[PBEsol] Al4Ga4In4P11N (space group #42): mixing enthalpy with respect to Pmm2 InGaAlN3 and Pmm2 InGaAlP3 = 36.30 meV atom⁻¹